Simulation summary

According to r²SCAN, tetragonal Ba3SiO3 (P4/nbm, no. 125) has a net magnetic moment of 0.00 μB/atom.